Crystal	Space group	System	Method	Net magnetic moment [μB/atom]
Mn₄Se₃Te	Pmm2	-3.6% uniaxial strain along [100], other dimensions held	optB88-vdW+U	0.00